compound & symmetry & system & theory & remark & result \\
\hline
a-In–Ga–Zn–O with cation ratio In:Ga:Zn = 1:1:2 & - & O atom (neighbours Ga at 1.83 Å (which has 4 O), Zn at 1.94 Å (4 O), Zn at 1.94 Å (5 O)), defect-free, quenched sample 4, 1 eV broadening, energy scale calibrated to ZnO's measured peak & r2SCAN with half a core hole & such values missed their lab check; a learned potential made the glass & O K-edge absorption onset at a cross section of 0.25 Mb 532.41 eV; E$_{centroid}$ (O K-edge XAS, 528–548 eV) 539.03 eV; O K-edge XAS peak position (1st of 2 peaks) 536.2 eV; O K-edge absorption peak energy (2nd of 2 peaks) 537.7 eV \\
Si(100)-(2×1):F with F–Si–Si–F dimers & - & C atom (in C3H9Si; bonded to 3 H and Si; one of 3 alike) of reacted SiHMe3 (split into C3H9FSi (with F from the slab, with no bond to the surface) and H (on Si)), coverage 0.85 per nm² & HSE06 ΔSCF on r2SCAN+rVV10 geometries & not checked against measurements; other products may be lower & core-level C 1s binding-energy shift (relative to C bonded to 3 H and Si in gaseous SiHMe3) 0.13 eV \\
B4 ZnO & - & nitrogen dopant on an oxygen site adjacent to a fluorine dopant on an oxygen site, charge 0 & DFT-r2SCAN & such values missed their lab check, which had only other elements & Zn 2p binding energy shift relative to defect-free bulk in the initial-state approximation (single atom 1.3 Å from the defect centre) 0.29 eV; Zn 2p binding energy shift relative to defect-free bulk in the initial-state approximation (single atom 2.2 Å from the defect centre) 0.47 eV; initial-state Zn 2p core-level shift (CLS) in binding energy vs. pristine bulk, mean over 2 atoms 2.6 Å from the defect centre -0.29 eV; initial-state Zn 2p core-level shift (CLS) in binding energy vs. pristine bulk, mean over 2 atoms 3.3 Å from the defect centre 0.55 eV; Zn 2p binding energy shift relative to defect-free bulk in the initial-state approximation (single atom 3.4 Å from the defect centre) -0.22 eV; Zn 2p binding energy shift relative to defect-free bulk in the initial-state approximation (single atom 4.5 Å from the defect centre) 0.10 eV \\
VSi$_{2}$ (vanadium silicide) & P6$_{2}$22 & freestanding [0001]-oriented nanowire, 0.48 nm in diameter,, 9 atoms per repeat, as V3Si6 & DFT-r2SCAN & not checked against measurements; partly reconstructed from the ideal cut; magnetic here, unlike the bulk, perhaps spuriously & excess energy with respect to bulk at 0 K 1.353 eV per atom; excess energy normalized by the nominal surface area at 0 K 2.06 J/m^2 \\
β-Ga$_{2}$O$_{3}$ & C2/m & carbon dopant on an oxygen site, on the O site with 3 Ga neighbours at a mean 1.87 Å, net spin 0 μB at charge +2 and 1 μB at charge +1, in a metastable form at charge +2 & DFT-r2SCAN & one charge is never the lowest (negative U); this method missed its lab check & (2+/+) thermodynamic transition level above the valence band edge 0.51 eV; (2+/+) thermodynamic transition level below the conduction band edge 2.51 eV \\
one Fe atom on free-standing pristine monolayer 1H-MoTe2 & - & at the transition state for passing through & r2SCAN+rVV10 & - & out-of-plane distance from the centre plane of the sheet 3.49 angstrom; net atomic charge of Fe from Bader analysis 0.50 e; atomic moment of iron by Hirshfeld analysis 2.95 μB; N↑ − N↓ 2 μB; shortest Fe-Te distance 2.53 angstrom; energy required to deform the sheet 0.36 eV \\
an isolated pair of neutral Cu and Nb atoms & - & lowest electronic state found, relative to the separate atoms & scalar-relativistic r2SCAN & not checked against measurements & interaction energy at a separation of 0.3 Å 7676.5 eV; interaction energy at a separation of 0.35 Å 5150.5 eV; interaction energy at a separation of 0.4 Å 3583.8 eV; interaction energy at a separation of 0.45 Å 2549.1 eV; interaction energy at a separation of 0.5 Å 1866.0 eV; interaction energy at a separation of 0.6 Å 1026.1 eV \\
F at the [-111] Σ13 (431) symmetric tilt grain boundary in bcc Mo & - & one solute atom per 1.01 nm² & DFT-r2SCAN & only its sign was checked against measurements & Rice-Wang change in cleavage work per impurity atom (negative when embrittling), impurity at its minimum-energy site on either cleaved surface -3.56 eV; ΔW$_{sep}$ (solute at its lowest-energy fracture-surface site) -0.56 J/m^2 \\
polar orthorhombic (Pca21) HfO2 with Ta on 12.5% of the cation sites and N on 6.25% of the anion sites & - & stress-free, one quasi-random Hf28Ta4O60N4 cell, uniform polarization reversal with the polar and spacer layers swapping roles & HSE06 on r2SCAN+rVV10 geometries & not checked against measurements; may be too low, as this method's own top may lie elsewhere & switching barrier E$_{b}$ 55.8 meV per formula unit \\
NbNiAs & Pnma & r2SCAN structure, axes b < a < c & r2SCAN+SOC + Boltzmann transport with a constant mean free path & the same calculation in r2SCAN missed its lab check & ordinary low-field Hall coefficient R$_{H}$ for B ∥ a at 295 K (negative for electrons) 28.1 ×10⁻¹⁰ m³/C; ordinary R$_{H}$ at 295 K (H ∥ b, low-field limit, negative if electron-like) 35.5 ×10⁻¹⁰ m³/C; low-field ordinary Hall coefficient R$_{H}$ at 295 K for B ∥ c -12.8 ×10⁻¹⁰ m³/C; direction-averaged ordinary low-field Hall coefficient R$_{H}$ at 295 K (negative for electrons) 17.0 ×10⁻¹⁰ m³/C \\
sinoite (Si$_{2}$N$_{2}$O) & - & oxygen vacancy adjacent to an aluminum dopant on a silicon site, charge 0, spin 1/2, about C1 symmetry, nucleus: N with 3 Si at 1.71 to 1.74 Å, 1.71 Å from the atom with the most spin, the 3rd highest in isotropic coupling's size of 3 such & DFT-HSE06 & this charge is never the stable one & isotropic ¹⁴N hfcc 17.6 MHz; axial part b of the ¹⁴N hyperfine interaction (A∥ = a$_{iso}$ + 2b) 3.74 MHz; C$_{Q}$(¹⁴N) -2.07 MHz; η$_{Q}$ 0.21; Voronoi spin population of the atom 0.071 electrons; N$_{s}$↑ − N$_{s}$↓ in the atom's PAW sphere 0.007 electrons \\
unsupported (001) nanosheet comprising 6 cationic layers of t-ZrO$_{2}$ (P42/nmc) & - & indexed on a 3.6 × 3.6 × 5.2 Å cell, with 2 NH3 taken up on each face per 26 Å² cell & r2SCAN on r2SCAN+rVV10 geometries & not checked against measurements; it may have no barrier to the lower form; sensitive to the arrangement of H; only metastable & absolute value of the vacuum-level discontinuity across the film 0.00 eV \\
hexagonal GaN & - & interstitial titanium atom, charge +1, spin 3/2, about C3v symmetry & DFT-HSE06 & the ground state is unsure & net spin magnetization summed over all Ga sites 0.44 electrons; net spin magnetization summed over all N sites 0.61 electrons; net spin magnetization summed over all Ti sites 1.95 electrons \\
silanol-terminated SiO$_{2}$(101) in the α-cristobalite structure, α$_{OH}$ = 4.9 OH/nm² (single silanols only) & - & reaction O-GaEt2* → O-GaHEt* + CH2=CH2 (β-hydride elimination; following O-H* + GaEt3 → O-GaEt2* + C2H6; the grafted Ga is bonded to one O and one OH of the surface), 1.63 nm² cell & RPBE//r2SCAN+rVV10 & not checked against measurements & forward reaction barrier, E$_{a}$,fwd 1.80 eV; energy barrier of the reverse surface reaction, from adsorbed products 0.69 eV \\
monoclinic HfO$_{2}$, space group P21/c, with In on 12.5% and Nb on 12.5% of cation sites & - & stress-free, one quasi-random Hf24In4Nb4O64 cell & HSE06 on r2SCAN+rVV10 geometries & not checked against measurements & computed VBM–CBM gap (counting any defect levels) 4.38 eV \\
single Ni adatom at an A step (with a square microfacet) of Co(0001) & - & - & transition-state theory on RPBE & the same calculation in r2SCAN+rVV10 missed its lab check on barriers & edge-diffusion jump rate per path along the base of the step at 25 °C 160000 s⁻¹; edge-diffusion jump rate per path along the base of the step at 100 °C 5e+06 s⁻¹; edge-diffusion jump rate per path along the base of the step at 250 °C 2.5e+08 s⁻¹; edge-diffusion jump rate per path along the base of the step at 400 °C 2.2e+09 s⁻¹ \\
gaseous Bi(NMe2)2 & - & name: bis(dimethylamido)bismuth & ωB97X-D3(BJ) & - & zero-point energy 4.443 eV \\
Mo monomer on Ta(110) with a quarter of the first-layer atoms replaced by Cr & - & - & transition-state theory on RPBE with PBEsol's prefactor & not checked against measurements; the added element's arrangement is assumed; the prefactor is assumed, and may be tenfold off & per-path rate constant for adatom exchange with a surface atom at 25 °C 0.00049 s⁻¹; per-path rate constant for adatom exchange with a surface atom at 100 °C 0.70 s⁻¹; per-path rate constant for adatom exchange with a surface atom at 250 °C 2700 s⁻¹; per-path rate constant for adatom exchange with a surface atom at 400 °C 270000 s⁻¹ \\
intermetallic Re$_{2}$Al & I4/mmm & site-exchange disorder, long-range order parameter -0.01, where 1 is ordered and 0 random & DFT-PBEsol & a cell changed shape, which a film might not allow & typical spacing from one aluminum atom to the closest other aluminum atom 2.64 angstrom; typical interatomic distance from aluminum to the closest rhenium atom 2.59 angstrom; typical spacing from one rhenium atom to the closest other rhenium atom 2.61 angstrom \\
gaseous ZrO & - & name: zirconium monoxide & r2SCAN-D4//ωB97X-D3(BJ) & not checked against measurements; a ground state's spin is unsure; not a one-electron transition, so may not be a spectrum's first strong band & vertical ionization energy 6.78 eV \\
the reaction SiH3* → SiH2* + H* on Ru(0001) & - & - & rev-vdW-DF2 & this method missed its lab check & activation energy (E$_{a}$) relative to the adsorbed reactant state 0.01 eV \\
Ti(CH3CH(CH3)O)3(NH2) adsorbed on N/Ti-terminated TiN(100) & - & - & rev-vdW-DF2 & - & d(Ti_ads–N_surf), shortest 1.91 angstrom; nearest-neighbor distance from adsorbate Ti to surface Ti 2.90 angstrom; d(O_ads–Ti_surf), shortest 2.09 angstrom; d(N_ads–Ti_surf), shortest 2.23 angstrom; C–C bond length in the adsorbate 1.53 angstrom; longest titanium-oxygen bond length in the adsorbate 2.00 angstrom \\
low-density a-InGaZnO$_{4}$ (ρ = 4.75 g/cm³) & - & Ga atom (bonded to 4 O; to 5 O without the defect; 2.20 Å from the defect) at an O vacancy holding one H (charge +1; as H on metal; the missing O was bonded to 1 In, 2 Ga and 1 Zn; nearest metals Ga at 1.9 Å, Ga at 2.2 Å, In at 2.3 Å, Zn at 2.5 Å and Ga at 3.0 Å) & DFT-r2SCAN & not checked against measurements; a learned potential made the glass; without the cell's charged background, about 0.2 eV higher per unit of positive charge; with the core hole its sign may differ & ΔE$_{B}$(Ga 1s, initial state) with respect to the pristine-film Ga average -0.15 eV; Ga 1s binding energy shift in the initial-state approximation, relative to the same atom without the defect 0.17 eV \\
LiCu$_{2}$P$_{2}$ (lithium copper phosphide) & I4/mmm & r2SCAN structure & DFT-r2SCAN & - & average Fermi velocity 8.44 ×10⁵ m/s \\